First-principles data

Crystal & Symmetry & Case & Method & Electronic DOS in a window of about ±0.2 eV centered on the Fermi energy [states/eV per atom] \\
\hline
Cu2 Ni2 Ru1 & R$\bar{3}$m, rhombohedral & - & r2SCAN+rVV10 & 0.799 \\
In3 Ir1 Rh2 & Cmmm, orthorhombic & (010) slab, film 19.7 angstroms in thickness & DFT-r2SCAN & 0.419 \\
C1 Hf2 In2 Ti4 & I4/mmm, tetragonal & (101) slab, film 19.6 angstroms in thickness & DFT-PBEsol & 1.057 \\
Ag1 In1 La4 & P4/mmm, tetragonal & (110) slab, film 8.3 angstroms in thickness & DFT-HSE06 & 1.013 \\